Computed values

Co2Fe9Mn (P4/mmm), neutral antisite Mn on the Fe sublattice (site 4 of 4), simulation box of 24 atoms | r2SCAN | mean radial shift ⟨Δr⟩ of the defect's first neighbours (negative if inward): 0.032 Å | largest atomic shift in the host crystal: 0.032 Å
GaCoSc2 (Fm-3m), neutral Co vacancy defect, simulation box of 32 atoms | r2SCAN (remark: not the ground state) | mean radial shift ⟨Δr⟩ of the defect's first neighbours (negative if inward): 0.000 Å | largest atomic shift in the host crystal: 0.016 Å
SnHf3SSe7 (P3m1), neutral Se vacancy defect (site 5 of 7), simulation box of 36 atoms | r2SCAN+D3(BJ) | mean radial shift ⟨Δr⟩ of the defect's first neighbours (negative if inward): 0.341 Å | largest atomic shift in the host crystal: 0.365 Å
ZnCd2Mg3Te6 (P-4m2), neutral antisite Zn on the Mg sublattice (site 2 of 2), simulation box of 48 atoms | r2SCAN | mean radial shift ⟨Δr⟩ of the defect's first neighbours (negative if inward): -0.111 Å | largest atomic shift in the host crystal: 0.120 Å
Pt3IrCa2Si4 (P-4m2), neutral Ca vacancy defect, simulation box of 30 atoms | r2SCAN | mean radial shift ⟨Δr⟩ of the defect's first neighbours (negative if inward): -0.016 Å | largest atomic shift in the host crystal: 0.038 Å
Pb2Mg2Se3Te (P1), neutral Mg vacancy defect (next to 4 Se and 2 Te), simulation box of 32 atoms | r2SCAN | mean radial shift ⟨Δr⟩ of the defect's first neighbours (negative if inward): 0.137 Å | largest atomic shift in the host crystal: 0.395 Å
IrIn2BiO8 (Cmmm), neutral O vacancy (next to 1 Bi and 2 In), 24-atom cell | r2SCAN (remark: not the ground state) | mean radial shift ⟨Δr⟩ of the defect's first neighbours (negative if inward): 0.090 Å | largest atomic shift in the host crystal: 0.227 Å
AuPd3 (I4/mmm), neutral antisite Au on the Pd sublattice (site 1 of 2), simulation box of 32 atoms | r2SCAN | mean radial shift ⟨Δr⟩ of the defect's first neighbours (negative if inward): 0.016 Å | largest atomic shift in the host crystal: 0.019 Å
W2Ta2SSe7 (P3m1), neutral Ta vacancy defect (site 2 of 2), simulation box of 48 atoms | r2SCAN+D3(BJ) | mean radial shift ⟨Δr⟩ of the defect's first neighbours (negative if inward): 0.026 Å | largest atomic shift in the host crystal: 0.104 Å
CdPbSTe (Pmm2), neutral Cd vacancy defect, simulation box of 32 atoms | r2SCAN+rVV10 | mean radial shift ⟨Δr⟩ of the defect's first neighbours (negative if inward): 0.071 Å
Al2InN3 (R3), neutral N vacancy defect (site 4 of 4), simulation box of 24 atoms | r2SCAN | mean radial shift ⟨Δr⟩ of the defect's first neighbours (negative if inward): 0.094 Å | largest atomic shift in the host crystal: 0.116 Å
Bi3Au3Ba (P6_3/m), neutral Au vacancy defect, simulation box of 28 atoms | r2SCAN | mean radial shift ⟨Δr⟩ of the defect's first neighbours (negative if inward): -0.056 Å | largest atomic shift in the host crystal: 0.144 Å